When CuNiTi2 [P4/mmm] is calculated with r²SCAN, the real permittivity ε′ at 633 nm is 1.5 and the ε″(633 nm) is 9.6.
When ordered Hg0.5Cd0.5Se [Cm] is calculated with r²SCAN+rVV10, the C46 is 5.2 GPa.
When Al2Ti5 [C2/m] is calculated with r²SCAN, the ⟨V_Bader⟩(Ti) is 14.9 Å³ and the ⟨V_Bader⟩(Al) is 21.3 Å³.
We ran r²SCAN+rVV10 on C8H18ClLiN2O4 [Fdd2] and found that its C44 is 3.3 GPa, its C55 is 15.4 GPa and its C66 is 8.3 GPa.
When AlFe3 [Immm] is calculated with r²SCAN, the real permittivity ε′ at 633 nm is -2.8 and the ε″(633 nm) is 18.
When AlIn2Y3 [Cmmm] is calculated with r²SCAN, the N_4d(E_F) of Y in states/(eV·Y atom) is 0.55, the N_5s(E_F) of In in states/(eV·In atom) is 0.056, the N_5p(E_F) of In in states/(eV·In atom) is 0.16 and the N_3p(E_F) of Al in states/(eV·Al atom) is 0.19.
When Sn2CdMgRb4 [C2/m] is calculated with r²SCAN, the m_h* along b is 0.74 m₀, the hole effective mass at 21° from the normal to the ab plane is 1.4 m₀ and the m*_h (16° off [10−1]) is 3.9 m₀.
When Ca4ZnFe3Si8O24 [P2] is calculated with r²SCAN+U shifted to the HSE06 gap, the static refractive index n(0) is 1.74, the electronic contribution to the dielectric constant is 3.02, the refractive index at 589 nm is 1.76, the long-wavelength Δn is 0.029, the birefringence (λ = 589 nm) is 0.030 and the Abbe's number is 54.
When C9H4CoN2O4 [P21/c] is calculated with r²SCAN+rVV10, the ⟨V_Bader⟩(Co) is 10.9 Å³, the ⟨V_Bader⟩(C) is 8.5 Å³, the ⟨V_Bader⟩(O) is 14.9 Å³, the ⟨V_Bader⟩(N) is 14.3 Å³ and the ⟨V_Bader⟩(H) is 4.3 Å³.
When GaRb3Se3 [C2/m] is calculated with r²SCAN+rVV10, the first-neighbor distance r(Ga–Se) is 2.37 Å and the first-neighbor distance r(Rb–Se) is 3.29 Å.
We ran r²SCAN on GaPtZrMg [F-43m] and found that its formation energy is -0.8 eV/atom.
We ran r²SCAN on Ag3SiS4 [I-42m] and found that its calculated energy band gap is 0.0 eV.